Task: estimate the DFT (r2SCAN) result for dissolved Os in TiSi2 [Cmcm] (rich limits set by the pure elements or spontaneous vacancies, ignoring other compounds) (remark: this method missed its lab check; this route is in doubt).
Answer: activation energy for Ti-vacancy-mediated diffusion at equilibrium under Ti-rich conditions, referenced to the most stable site 9.61 eV and activation energy for Ti-vacancy-mediated diffusion at equilibrium under Si-rich conditions, referenced to the most stable site 6.08 eV